Within r2SCAN ΔSCF, an O atom (neighbours Ga at 1.86 Å (which has 4 O), Ga at 1.86 Å (5 O), Zn at 2.21 Å (4 O), Zn at 2.27 Å (5 O); 2.61 Å from the defect) at an O vacancy (charge +2; the missing O was bonded to 2 Ga and 1 Zn; nearest metals Zn at 1.5 Å, Ga at 2.1 Å, Ga at 2.9 Å, Zn at 3.1 Å and Ga at 3.3 Å) in amorphous Ga-Zn-O with Ga:Zn = 1:1 (remark: not checked against measurements; a learned potential made the glass; includes a lasting rearrangement of the glass; without the cell's charged background, about 0.2 eV higher per unit of positive charge) is found to have a ΔBE(O 1s) relative to the O mean in the defect-free film of 0.15 eV. An O atom (neighbours Ga at 1.91 Å (which has 4 O), Zn at 2.03 Å (4 O), Ga at 2.13 Å (5 O), Ga at 2.21 Å (5 O); 3.1 Å from the defect) at an O vacancy (charge +2; the missing O was bonded to 2 Ga and 1 Zn; nearest metals Zn at 2.2 Å, Ga at 2.4 Å, Ga at 2.9 Å, Zn at 3.3 Å and Ga at 3.3 Å) in amorphous Ga-Zn-O with Ga:Zn = 5:1 was studied in LAK ΔSCF on r2SCAN geometries (remark: not checked against measurements; a learned potential made the glass; includes a lasting rearrangement of the glass; without the cell's charged background, about 0.2 eV higher per unit of positive charge), where its ΔBE(O 1s) relative to the O mean in the defect-free film equals -0.10 eV. An O atom (neighbours Ga at 1.89 Å (which has 4 O), Ga at 1.95 Å (5 O), Ga at 2.13 Å (5 O), In at 2.64 Å (6 O); 1.8 Å from the defect) at an O vacancy (charge +2; the missing O was bonded to 3 Ga; nearest metals Ga at 1.9 Å, Ga at 1.9 Å, Ga at 2.0 Å, Ga at 3.5 Å and Ga at 3.6 Å) in amorphous In-Ga oxide (In:Ga = 1:5) was studied in LAK ΔSCF on r2SCAN geometries (remark: not checked against measurements; a learned potential made the glass; without the cell's charged background, about 0.2 eV higher per unit of positive charge), where its ΔBE(O 1s) relative to the O mean in the defect-free film equals 0.39 eV. Within r2SCAN ΔSCF on r2SCAN+rVV10 geometries, an O atom (bonded to P, and to Ti of the surface) of intact adsorbed BuPO3H2 on hydroxylated anatase TiO2(001) slab with 4.7 terminally bound OH per nm² of surface (surface concentration Γ = 0.78 nm⁻²) (remark: not checked against measurements; the real surface's full reconstruction is left out) is found to have a core-level O 1s binding-energy shift (relative to O bonded to P in gaseous BuPO3H2) of 0.30 eV, an initial-state part of the O 1s shift (relative to O bonded to P in gaseous BuPO3H2) of 2.06 eV and a final-state (screening) part of the O 1s shift (relative to O bonded to P in gaseous BuPO3H2) of -1.76 eV. An O atom (neighbours In at 2.10 Å (which has 5 O), In at 2.13 Å (6 O), In at 2.14 Å (5 O); 2.3 Å from the defect) at interstitial H (charge -1; as H on metal; nearest metals Ga at 1.6 Å, In at 2.3 Å, In at 3.0 Å, Ga at 3.4 Å and In at 3.5 Å) in amorphous In-Ga-O with In:Ga = 3:1 was studied in LAK ΔSCF on r2SCAN geometries (remark: not checked against measurements; a learned potential made the glass; usually not the lowest form at this charge; includes a lasting rearrangement of the glass; without the cell's charged background, about 0.2 eV higher per unit of positive charge), where its ΔBE(O 1s) relative to the O mean in the defect-free film equals -1.02 eV. The V_O-In_Hf associate in m-hafnia (charge -3, on the O site with 3 Hf at 2.04 to 2.14 Å, atom: O with 2 Hf at 2.02 to 2.08 Å and 1 In at 2.14 Å, 2.1 Å from the defect) was studied in PBEsol ΔSCF on r2SCAN geometries (remark: such values missed their lab check), where its oxygen 1s core-electron binding energy minus its value at the same site in the defect-free lattice equals -0.94 eV and its O 1s XPS chemical shift vs. the mean of all oxygen sites in the defect-free crystal equals -1.18 eV. An O atom (bonded to 3 Hf at 2.04 to 2.16 Å; 5.1 Å from the defect's centre; 5.8 Å into the amorphous HfO2 from the other interface) at an O vacancy (charge -2; spin moment 2 μB; 5.1 Å into the amorphous HfO2 from the interface) in a stack of bilayer of a-HfO2 on top of a-Al2O3 was studied in PBEsol ΔSCF on HSE06 geometries (remark: atoms' shifts narrowly missed their lab check; one small model of the interface; the mean of any spin-split line; includes a wider rearrangement of the stack), where its O 1s chemical shift from the average binding energy in the bulk-like region of the amorphous HfO2 in the absence of the defect equals -0.65 eV. The Re_Mg defect in MgO (magnesium oxide) (Fm-3m) (charge -1, atom: O with 5 Mg at 1.98 to 2.08 Å and 1 Re at 2.26 Å, 2.3 Å from the defect) was studied in PBEsol ΔSCF on r2SCAN geometries (remark: such values missed their lab check), where its O 1s XPS chemical shift relative to the defect-free host equals -0.51 eV. Within HSE06 ΔSCF on r2SCAN geometries, a random atom in amorphous In-Zn-O with In:Zn = 5:1 (pristine structure) (remark: not checked against measurements; a learned potential made the glass) is found to have an O 1s BE shift vs. the defect-free film's O mean (average of 56 sites) of -0.02 eV, a shift in O 1s core-electron binding energy (ΔCEBE) from the O average of the film without defects, minimum of 56 sites of -0.82 eV, a ΔBE(O 1s) relative to the O mean in the defect-free film (max of 56 sites) of 0.58 eV, an O 1s ΔBE spread (1σ over 56 sites) of 0.31 eV, an O 1s XPS binding energy shift from the oxygen average of the defect-free film, mean of the 3 sites coordinated to 2 In and 2 Zn of -0.11 eV and an O 1s ⟨ΔEb⟩ over the 17 sites with bonds to 3 In (zero at the mean O binding energy of the film without defects) of -0.17 eV. Within HSE06 ΔSCF on r2SCAN+rVV10 geometries, a surface O atom (bonded to 3 La, and to Ru of the adsorbate; 0.1 Å above the adsorbate-free surface's top heavy atom) beside intact adsorbed RuO4 on bare hexagonal La2O3(0001) (coverage 0.83 per nm²) (remark: its lab check passed, but had no case like this; the substrate's O line converged slowly; a little less sure, as it converged slowly) is found to have an O 1s core-level shift with respect to the substrate line of 0.48 eV. Within PBEsol ΔSCF on HSE06 geometries, an O atom (bonded to 1 H at 0.99 Å, 1 Si at 1.69 Å and 1 Zn at 2.05 Å; bonded to the added H; 0.2 Å into the amorphous InGaZnO4 from the interface) at an O vacancy with added H and F (charge +2; 0.3 Å into the amorphous InGaZnO4 from the interface) in a stack of amorphous SiO2 on amorphous InGaZnO4 (remark: atoms' shifts narrowly missed their lab check; one small model of the interface; includes a wider rearrangement of the stack) is found to have an O 1s chemical shift from the average binding energy in the bulk-like region of the amorphous InGaZnO4 in the absence of the defect of 3.24 eV, a ΔE_init(O 1s) relative to the mean binding energy inside defect-free a-InGaZnO4 of 1.77 eV and a core-hole relaxation contribution to the O 1s chemical shift vs. the defect-free a-InGaZnO4 interior average of 1.47 eV. Within r2SCAN ΔSCF on r2SCAN+rVV10 geometries, an O atom (in C2H7O2Si; bonded to H and Si; donating an H bond to O) of the adsorbed product of the step O-SiMe(OMe)2* + H2O → O-SiMe(OH)(OMe)* + MeOH (earlier: SiMe(OMe)3 binds at O-H and loses OMe as MeOH) on amorphous SiO2 surface with OH at an areal density of 4.1 nm⁻² (surface concentration Γ = 0.69 nm⁻²) (remark: not checked against measurements; one small patch, and a learned potential made the glass; the surface is metastable, as it has a lower form; the product may have lower forms) is found to have an EB(O 1s) − EB(O 1s of O bonded to 2 H in gas-phase H2O) of -1.97 eV, an O 1s initial-state shift vs. O bound to 2 H in H2O(g) of 0.09 eV and an O 1s BE shift due to final-state effects, referenced to O with 2 bonded H neighbors in H2O vapor of -2.06 eV. Within r2SCAN ΔSCF, an O atom (neighbours Zn at 2.02 Å (which has 4 O), Zn at 2.03 Å (4 O), In at 2.20 Å (5 O), In at 2.24 Å (6 O)) in amorphous In-Zn-O with In:Zn = 1:3 (pristine, quenched model 6) (remark: not checked against measurements; a learned potential made the glass) is found to have a ΔBE(O 1s) relative to the O mean in the defect-free film of -0.14 eV. Within r2SCAN ΔSCF, an O atom (neighbours Zn at 1.95 Å (which has 4 O), Zn at 1.99 Å (4 O), In at 2.11 Å (5 O), Zn at 2.21 Å (5 O); 3.24 Å from the defect) at an O vacancy holding one H (charge -1; as H on metal; the missing O was bonded to 1 In and 2 Zn; nearest metals Zn at 1.8 Å, In at 2.4 Å, Zn at 2.4 Å, In at 3.4 Å and Zn at 3.7 Å) in amorphous In-Zn-O with In:Zn = 1:1 (remark: not checked against measurements; a learned potential made the glass; it may ionize in a larger cell; metals trap two of the electrons, and in HSE06 such forms are almost never as stable as charge +1; without the cell's charged background, about 0.2 eV higher per unit of positive charge) is found to have a ΔBE(O 1s) relative to the O mean in the defect-free film of -0.34 eV. Within HSE06 ΔSCF on r2SCAN geometries, the Si_Al-Mg_Al associate in α-aluminum oxide (charge 0, atom: O with 1 Si at 1.84 Å, 2 Al at 1.84 to 1.89 Å and 1 Mg at 2.11 Å, 1.8 Å from the defect) (remark: such values missed their lab check) is found to have an O 1s XPS chemical shift relative to the defect-free host of 0.12 eV. An O atom (neighbours Ga at 1.81 Å (which has 4 O), Ga at 1.90 Å (5 O), In at 2.08 Å (5 O)) in amorphous In-Ga-O with In:Ga = 1:2 (pristine, quenched model 8) was studied in LAK ΔSCF on r2SCAN geometries (remark: not checked against measurements; a learned potential made the glass), where its ΔBE(O 1s) relative to the O mean in the defect-free film equals -0.19 eV. An O atom (neighbours Ga at 1.85 Å (which has 4 O), Zn at 1.91 Å (5 O), Zn at 1.96 Å (4 O); 2.95 Å from the defect) at interstitial H (charge -1; as H on metal; nearest metals Ga at 1.7 Å, Zn at 1.8 Å, Ga at 2.2 Å, Zn at 3.0 Å and Ga at 3.1 Å) in amorphous Ga-Zn-O with Ga:Zn = 2:1 was studied in LAK ΔSCF on r2SCAN geometries (remark: not checked against measurements; a learned potential made the glass; usually not the lowest form at this charge; without the cell's charged background, about 0.2 eV higher per unit of positive charge), where its ΔBE(O 1s) relative to the O mean in the defect-free film equals -0.75 eV. Within HSE06 ΔSCF, an O atom (bonded to 3 Hf at 2.00 to 2.12 Å; 2.6 Å from the defect's centre; 3.8 Å into the amorphous HfO2 from the interface) at an O vacancy (charge 0; 3.2 Å into the amorphous HfO2 from the interface) in a stack of Si(001) with an overlayer of HfO2 (remark: atoms' shifts narrowly missed their lab check; one small model of the interface) is found to have a defect-induced shift in the O 1s binding energy of the same atom of -0.04 eV. Within r2SCAN ΔSCF, an O atom (neighbours Ga at 1.88 Å (which has 4 O), Ga at 1.88 Å (4 O), Ga at 1.89 Å (5 O)) in a-In–Ga–Zn–O with cation ratio In:Ga:Zn = 2:3:1 (pristine, quenched model 3) (remark: not checked against measurements; a learned potential made the glass) is found to have a ΔBE(O 1s) relative to the O mean in the defect-free film of 0.66 eV. An O atom (neighbours Zn at 1.88 Å (which has 4 O), Zn at 1.96 Å (3 O), Ga at 1.98 Å (6 O), Zn at 2.09 Å (4 O); 2.62 Å from the defect) at interstitial H (charge -1; as H on metal; nearest metals Zn at 1.6 Å, Zn at 1.8 Å, Zn at 2.9 Å, In at 3.3 Å and Ga at 3.5 Å) in a-In–Ga–Zn–O with cation ratio In:Ga:Zn = 1:2:1 was studied in r2SCAN ΔSCF (remark: not checked against measurements; a learned potential made the glass; usually not the lowest form at this charge; includes a lasting rearrangement of the glass; without the cell's charged background, about 0.2 eV higher per unit of positive charge), where its ΔBE(O 1s) relative to the O mean in the defect-free film equals -0.21 eV. Within r2SCAN ΔSCF on r2SCAN+rVV10 geometries, an O atom (bonded to C, and to Zr of the surface; accepting an H bond from O) of intact adsorbed CF3COOH on hydroxylated monoclinic ZrO2(-111), with 4.5 bridging OH per nm² (coverage 0.75 per nm²) (remark: not checked against measurements; at best metastable, as a reacted form is lower; a bond of the surface opens) is found to have an O 1s core-level shift (CLS) from the line of O bound to C in gas-phase CF3COOH of -3.40 eV, a ΔBE_initial(O 1s) vs. O bonded to C in CF3COOH(g) of -1.27 eV and a core-hole screening part of the O 1s CLS relative to O bonded to C in an isolated CF3COOH molecule of -2.13 eV. An O atom (in C6H15O3Ti; bonded to C and Ti; one of 2 alike) of the adsorbed product of the step O-Ti(OiPr)3* + H2O → O-Ti(OH)(OiPr)2* + iPrOH (earlier: Ti(OiPr)4 binds at O-H and loses OiPr as iPrOH) on amorphous Ta2O5 with 4.7 OH per nm² (coverage 0.79 per nm²) was studied in r2SCAN ΔSCF on r2SCAN+rVV10 geometries (remark: not checked against measurements; one small patch, and a learned potential made the glass; the surface is metastable, as it has a lower form; the product may have lower forms), where its O 1s CLS relative to the O bonded to C and Ti in gas-phase titanium(IV) isopropoxide, Ti(OiPr)4 equals -0.78 eV, its initial-state part of the O 1s shift (relative to O bonded to C and Ti in gaseous Ti(OiPr)4) equals 0.28 eV and its final-state (screening) part of the O 1s shift (relative to O bonded to C and Ti in gaseous Ti(OiPr)4) equals -1.06 eV. An O atom (neighbours Ga at 1.82 Å (which has 4 O), Zn at 1.97 Å (4 O), Zn at 2.04 Å (4 O), Zn at 2.07 Å (4 O)) in amorphous Ga-Zn oxide (Ga:Zn = 1:5) (defect-free, quenched sample 5) was studied in HSE06 ΔSCF on r2SCAN geometries (remark: not checked against measurements; a learned potential made the glass), where its ΔBE(O 1s) relative to the O mean in the defect-free film equals 0.43 eV. Within r2SCAN ΔSCF on HSE06 geometries, an O atom (bonded to 3 In at 2.02 to 2.05 Å; 3.1 Å from the defect's centre; 3.0 Å into the amorphous In2O3 from the interface) at an In vacancy with added 3 H (charge +2; 3.5 Å into the amorphous In2O3 from the interface) in a stack of bilayer of a-HfO2 on top of a-In2O3 (remark: atoms' shifts narrowly missed their lab check; one small model of the interface; includes a wider rearrangement of the stack) is found to have a defect-induced shift in the O 1s binding energy of the same atom of -0.23 eV. The Sb_Al defect in rhombohedral LAO (charge 0, atom: O with 1 Al at 1.80 Å, 1 Sb at 2.18 Å and 4 La at 2.37 to 3.22 Å, 2.2 Å from the defect) was studied in HSE06 ΔSCF on r2SCAN geometries (remark: such values missed their lab check), where its O 1s XPS chemical shift relative to the defect-free host equals -0.75 eV. Within LAK ΔSCF on r2SCAN geometries, an O atom (neighbours Zn at 1.94 Å (which has 4 O), Zn at 1.95 Å (4 O), In at 2.01 Å (5 O); 2.44 Å from the defect) at an O vacancy holding two H (charge 0; as two H on metals; the missing O was bonded to 1 In and 2 Zn; nearest metals Zn at 2.0 Å, In at 2.1 Å, Zn at 2.3 Å, In at 3.4 Å and In at 3.4 Å) in amorphous In-Zn oxide (In:Zn = 2:1) (remark: not checked against measurements; a learned potential made the glass) is found to have a ΔBE(O 1s) relative to the O mean in the defect-free film of -0.27 eV. An O atom (neighbours Ga at 1.95 Å (which has 4 O), Ga at 2.02 Å (5 O), Zn at 2.03 Å (4 O), Ga at 2.09 Å (5 O); 2.08 Å from the defect) at an O vacancy holding one H (charge -1; as H on metal; the missing O was bonded to 1 In, 1 Ga and 2 Zn; nearest metals Zn at 1.9 Å, Zn at 2.0 Å, Ga at 2.2 Å, In at 2.2 Å and Ga at 3.4 Å) in a-In–Ga–Zn–O with cation ratio In:Ga:Zn = 1:4:1 was studied in HSE06 ΔSCF on r2SCAN geometries (remark: not checked against measurements; a learned potential made the glass; metals trap two of the electrons, and in HSE06 such forms are almost never as stable as charge +1; includes a lasting rearrangement of the glass; without the cell's charged background, about 0.2 eV higher per unit of positive charge), where its ΔBE(O 1s) relative to the O mean in the defect-free film equals 0.94 eV. Within r2SCAN ΔSCF, the Hg_Ti defect in tetragonal STO (charge -2, atom: O with 1 Ti at 1.80 Å, 1 Hg at 2.23 Å and 3 Sr at 2.49 to 2.91 Å, 2.2 Å from the defect) (remark: such values missed their lab check) is found to have an oxygen 1s core-electron binding energy minus its value at the same site in the defect-free lattice of -0.16 eV, an O 1s XPS chemical shift vs. the mean of all oxygen sites in the defect-free crystal of -0.15 eV, an initial-state component of the oxygen 1s XPS chemical shift, referenced to the same crystallographic site in the defect-free host of -0.08 eV and a screening contribution to the O 1s binding-energy shift with respect to the corresponding site in the pristine crystal of -0.08 eV. An O atom (bonded to 3 Hf at 2.04 to 2.18 Å; 2.2 Å from the defect's centre; 2.9 Å into the amorphous HfO2 from the SiO2/HfO2 interface nearest the channel's upper face) at an O vacancy (charge +2; 1.1 Å into the amorphous HfO2 from the SiO2/HfO2 interface nearest the channel's upper face) in a stack of HfO2 on SiO2/Si(001) was studied in PBEsol ΔSCF on HSE06 geometries (remark: atoms' shifts narrowly missed their lab check; one small model of the interface; includes a wider rearrangement of the stack; a final state kept from drawing electrons into an empty level; includes this model's interface dipole), where its O 1s core-level shift relative to the mean binding energy inside the defect-free amorphous SiO2 on the channel's upper face equals -0.88 eV, its O 1s initial-state shift relative to the mean line in the amorphous SiO2 atop the channel, without the defect equals 0.33 eV and its ΔEFS(O 1s) relative to the mean line in defect-free amorphous SiO2 on the channel's upper face equals -1.21 eV. An O atom (bonded to 2 Si at 1.61 to 1.63 Å with an angle of 158°; 2.5 Å from the defect's centre; 0.6 Å into the amorphous Si4O5N2 from the interface) at a regular Si-Si bond with added F (charge +1; 0.9 Å into the Si from the interface) in a stack of Si(001) with an overlayer of Si4O5N2 was studied in r2SCAN ΔSCF on HSE06 geometries (remark: atoms' shifts narrowly missed their lab check; one small model of the interface), where its O 1s chemical shift from the average binding energy in the bulk-like region of the amorphous Si4O5N2 in the absence of the defect equals -0.08 eV. An O atom (bonded to 1 Hf at 2.07 Å and 3 Ti at 2.09 to 2.34 Å; 2.9 Å from the defect's centre; 1.3 Å outside the electrode's outer plane that the polarization points towards) at Cl on N's site (0.9 Å into the electrode from the electrode's outer plane that the polarization points towards) in a stack of orthorhombic Hf0.5Zr0.5O2 sandwiched between two TiN(111) electrodes with 5.6 extra O/nm² was studied in PBEsol ΔSCF on r2SCAN geometries (remark: atoms' shifts narrowly missed their lab check; one small model of the interface; the oxide has a head-to-head domain wall), where its defect-induced shift in the O 1s binding energy of the same atom equals -0.20 eV, its initial-state O 1s binding energy shift relative to the same atom in the defect-free structure equals -0.14 eV and its final-state term of ΔEB(O 1s) relative to the same atom in the defect-free model equals -0.06 eV. An O atom (bonded to 2 Si at 1.62 to 1.66 Å with an angle of 136°; 3.8 Å from the defect's centre; 0.2 Å into the amorphous SiO2 from the interface) at interstitial H (charge -1; 1.3 Å into the amorphous SiO2 from the interface) in a stack of Si(110) with an overlayer of SiO2 was studied in PBEsol ΔSCF on HSE06 geometries (remark: atoms' shifts narrowly missed their lab check; one small model of the interface), where its O 1s chemical shift from the average binding energy in the bulk-like region of the amorphous SiO2 in the absence of the defect equals -1.29 eV, its ΔE_init(O 1s) relative to the mean binding energy inside defect-free a-SiO2 equals -0.19 eV and its core-hole relaxation contribution to the O 1s chemical shift vs. the defect-free a-SiO2 interior average equals -1.10 eV.